NiW3 (#221) by PET-OMat-S (machine-learned potential) => shear modulus (Hill average) 62.99 GPa, Young's modulus (Hill average) 175.9 GPa, elastic constant C11 300.9 GPa, elastic constant C12 273.0 GPa, elastic constant C44 149.6 GPa
spinel Y2CdS4 (Fd-3m), -3% biaxial strain in the (001) plane by r2SCAN meta-GGA => hole mass (harmonic mean over directions) 0.574 m_e, energy relative to the unstrained cell 11.34 meV/atom, mean in-plane stress, positive in tension -2.427 GPa
CdMgTe2 (#156), +1.5% [11-20] uniaxial strain by PET-MAD-S 1.6 (machine-learned potential) => energy relative to the unstrained cell 0.908 meV/atom, uniaxial stress, positive in tension 0.550 GPa
CdCl2 (#166), sheared by +4.5% between the [0001] and [1-100] axes by MACE-MPA-0+D3(BJ) (machine-learned potential) => lowest optical phonon at the zone centre (negative if imaginary) 118.0 cm⁻¹
half-Heusler FeSbTa, (001) plane strained biaxially by -1% by HSE06 hybrid DFT (remark: doubtful: the differences between the cells may be largely numerical noise or rounding) => calculated smallest direct gap 2.453 eV
Se2V, free-standing 2D crystal, ε_biax = +2.4% in plane by DFT (PBEsol) (remark: not the ground state) => lowest optical phonon at the zone centre (negative if imaginary) 142.9 cm⁻¹
tetragonal F2Zn, (001) plane strained biaxially by +1.6% by DFT (PBE) => electron effective mass 0.44 electron masses
AlB2P3 (#44) by GW (G0W0 from PBE) => calculated band gap 1.1 eV
HSeY (#187), +1.5% biaxial strain parallel to (0001), zero out-of-plane strain by PBE0@PBE => calculated smallest direct gap 3.458 eV
Al2GaInSe6 (#146) by DFT (PBE) => calculated smallest direct gap 0.549 eV
AsCs3 (#225) by WC => electron effective mass 0.15 electron masses
Al4MnPt (#139) by DFT (PBE) => volume 17 Å³ per atom